Computed values

Zr5In3 (P63/mcm, #193), neutral vacant zirconium site (8-fold site), 32-atom cell
functional: PBEsol
near-Fermi-level density of states (DOS, window half-width ≈ 0.4 eV): 1.121 states/eV per atom

Pd3AgHg3 (C2/m, #12)
functional: BEEF-vdW
near-Fermi-level density of states (DOS, window half-width ≈ 0.4 eV): 0.300 states/eV per atom

Sr5MgZn2 (Fmmm), neutral Zn-on-Mg antisite, 32-atom cell
functional: HISS
near-Fermi-level density of states (DOS, window half-width ≈ 0.4 eV): 0.913 states/eV per atom

Sc4Rh2CoZn (R-3m), Ag substituting for Rh, 1 in 8
functional: HSE12s
near-Fermi-level density of states (DOS, window half-width ≈ 0.4 eV): 0.415 states/eV per atom

Sc5As4Se (I4/m, #87), neutral vacant scandium site (next to 5 As and 1 Se), 30-atom cell
functional: r²SCAN+SOC
near-Fermi-level density of states (DOS, window half-width ≈ 0.4 eV): 0.134 states/eV per atom

Cs2ZnF5 (P4/mmm)
functional: PBEsol
remark: doubtful: the average over energy may be far from the value at the Fermi level itself, and can even change the other way
near-Fermi-level density of states (DOS, window half-width ≈ 0.4 eV): 0.639 states/eV per atom

Zr2AuHg (Fmmm, #69)
functional: PBEsol
near-Fermi-level density of states (DOS, window half-width ≈ 0.4 eV): 0.946 states/eV per atom

FePtPdNi (Amm2, #38), neutral vacant nickel site (site 1 of 2), 32-atom cell
functional: BEEF-vdW
near-Fermi-level density of states (DOS, window half-width ≈ 0.4 eV): 0.914 states/eV per atom
electron spin polarization in an energy window around EF: -55.86 %
total spin magnetic moment of the cell: 35.55 μ_B
maximum spin magnetic moment on a single atom: 3.159 μ_B

BaAuAl6 (P4/mmm, #123), gallium dopant on an aluminum site (5-fold site), 1 in 24
functional: MS1
near-Fermi-level density of states (DOS, window half-width ≈ 0.4 eV): 0.248 states/eV per atom

CaPtPdAl2 (P4/nmm, #129), neutral vacant calcium site, 40-atom cell
functional: OFR2
near-Fermi-level density of states (DOS, window half-width ≈ 0.4 eV): 0.466 states/eV per atom

Sc3AgIn2 (P-3m1, #164), gold dopant on a silver site, 1 in 6
functional: r2SCAN
near-Fermi-level density of states (DOS, window half-width ≈ 0.4 eV): 0.733 states/eV per atom

L11 PtCu (R-3m, #166), cadmium dopant on a platinum site, 25% Cd
functional: PBEsol
near-Fermi-level density of states (DOS, window half-width ≈ 0.4 eV): 0.498 states/eV per atom

ScPd5In2 (I4/mmm), neutral Sc-on-In antisite, 32-atom cell
functional: r²SCAN+SOC
near-Fermi-level density of states (DOS, window half-width ≈ 0.4 eV): 0.314 states/eV per atom

Sc3SnO (Pm-3m, #221), neutral vacant tin site, 35-atom cell
functional: PBEsol
near-Fermi-level density of states (DOS, window half-width ≈ 0.4 eV): 0.823 states/eV per atom

half-Heusler MnPtSn (F-43m, #216)
functional: HSE06
near-Fermi-level density of states (DOS, window half-width ≈ 0.4 eV): 0.450 states/eV per atom
electron spin polarization in an energy window around EF: -15.45 %
shear modulus (VRH average): 29.24 GPa
VRH Young's modulus: 80.39 GPa
c11: 140.3 GPa
c12: 90.03 GPa

Sc3PtGa5 (P-62m, #189), neutral vacant scandium site, 27-atom cell
functional: r2SCAN
near-Fermi-level density of states (DOS, window half-width ≈ 0.4 eV): 0.322 states/eV per atom

Y4AuAl3 (P4/mmm, #123), neutral yttrium self-interstitial, 32-atom cell
functional: HSE06
remark: doubtful
near-Fermi-level density of states (DOS, window half-width ≈ 0.4 eV): 0.507 states/eV per atom

Al (Immm, #71)
functional: MGGAC
near-Fermi-level density of states (DOS, window half-width ≈ 0.4 eV): 0.366 states/eV per atom

VMo2CrN4 (P-6m2, #187), titanium dopant on a molybdenum site, 1 in 8
functional: r²SCAN+rVV10
near-Fermi-level density of states (DOS, window half-width ≈ 0.4 eV): 0.441 states/eV per atom

RhCu (I41/amd)
functional: HSE06
near-Fermi-level density of states (DOS, window half-width ≈ 0.4 eV): 0.626 states/eV per atom

Sr2HfPt4Ge3 (C222, #21), gold dopant on a platinum site (site 1 of 3), 1 in 12
functional: HISS
near-Fermi-level density of states (DOS, window half-width ≈ 0.4 eV): 0.388 states/eV per atom

IrPtGe (F-43m, #216)
functional: PBEsol
near-Fermi-level density of states (DOS, window half-width ≈ 0.4 eV): 0.338 states/eV per atom

Mg4In3 (P63/m, #176)
functional: mBEEF
near-Fermi-level density of states (DOS, window half-width ≈ 0.4 eV): 0.405 states/eV per atom

Hf5AlSn2 (C2/c)
functional: optB88-vdW
near-Fermi-level density of states (DOS, window half-width ≈ 0.4 eV): 0.847 states/eV per atom

CaHf3N (R-3m, #166)
functional: LAK
near-Fermi-level density of states (DOS, window half-width ≈ 0.4 eV): 0.792 states/eV per atom

TaSn3S8 (C2/m, #12)
functional: r²SCAN+SOC
near-Fermi-level density of states (DOS, window half-width ≈ 0.4 eV): 0.164 states/eV per atom

Mn2AlGa5 (C222, #21)
functional: PBEsol
near-Fermi-level density of states (DOS, window half-width ≈ 0.4 eV): 0.442 states/eV per atom
electron spin polarization in an energy window around EF: 28.93 %
shear modulus (VRH average): 46.43 GPa
VRH Young's modulus: 122.5 GPa
maximum zone-centre phonon frequency ω_max of the modelled cell: 329.7 cm-1
maximum spin magnetic moment on a single atom: 2.050 μ_B

LaZrTaN3 (P21/m, #11), phosphorus dopant on a nitrogen site (4-fold site), 1 in 12
functional: PBEsol
near-Fermi-level density of states (DOS, window half-width ≈ 0.4 eV): 0.330 states/eV per atom

Nb7V (I4/mmm), neutral Nb vacancy (next to 13 Nb and 1 V), 32-atom cell
functional: HSEsol
near-Fermi-level density of states (DOS, window half-width ≈ 0.4 eV): 1.167 states/eV per atom

MgTi4N5 (Immm, #71), neutral titanium antisite on the magnesium site, 50-atom cell
functional: r2SCAN
near-Fermi-level density of states (DOS, window half-width ≈ 0.4 eV): 0.324 states/eV per atom

CoPtNi3Al5 (P4mm, #99), neutral cobalt antisite on the aluminum site (site 5 of 5), 40-atom cell
functional: PBEsol
near-Fermi-level density of states (DOS, window half-width ≈ 0.4 eV): 0.561 states/eV per atom
electron spin polarization in an energy window around EF: -13.09 %
total spin magnetic moment of the cell: 1.078 μ_B
maximum spin magnetic moment on a single atom: 1.224 μ_B

ZrTi4Se10 (P-3m1, #164), neutral vacant titanium site (site 2 of 2), 45-atom cell
functional: HSE06+D3(BJ)
near-Fermi-level density of states (DOS, window half-width ≈ 0.4 eV): 0.203 states/eV per atom